Simulation summary

ordered Mg0.75Hg0.25Te (space group P-43m); optB88-vdW; atomic volume: 35.0 Å³/atom
Mg2CdZnO4 (space group I-42m); PBEsol (remark: without LO-TO splitting); top zone-centre optical mode: 517 cm⁻¹
BaSrAl4 (space group F-43m); r2SCAN; electron-phonon coupling strength λ: 0.552; electron MFP at 300 K: 5.753 nm
Mg7S2Se3Te2 (space group R3m); HSE06; calculated bandgap: 2.23 eV
GaAlP2 (space group R-3m), +3% biaxial strain in the (0001) plane, other dimensions held; PET-OMAD-S (machine-learned potential); energy difference ΔE with respect to the unstrained lattice: 19.38 meV/atom; direction-averaged in-plane stress σ_ip (positive for tension): 4.701 GPa
V3Co6ZnGa2 (space group Immm); r2SCAN; mean Zn–neighbor distance (8 nearest neighbors): 2.477 Å
AlBP2 (space group P-4m2), +0.5% biaxial strain in the (001) plane; r2SCAN (remark: without LO-TO splitting); top zone-centre optical mode: 669 cm⁻¹
NiMoO3 (space group R-3), +2% biaxial strain in the (0001) plane; HSE06 (remark: doubtful: the cells may be in different spin or electronic states, so their differences needn't come from the stated change); largest single-site spin moment (m_max): 1.613 μB